{"compound": "amorphous SiO2 with 4.1 OH per nm²", "system": "C atom (in C4H8O; bonded to 2 H and 2 C; C-C 1.51 to 1.52 Å) of reacted butanal (inserted into a surface Si-O bond), coverage 0.69 per nm²", "method": "PBEsol ΔSCF on r²SCAN+rVV10 geometries", "remark": "not checked against measurements; one small patch, and a learned potential made the glass; the surface is metastable, as it has a lower form; other products may be lower", "core-level C 1s binding-energy shift (relative to C bonded to 2 H and 2 C in gaseous butanal, 1.50 and 1.52 Å from its heavy neighbours) [eV]": -0.71}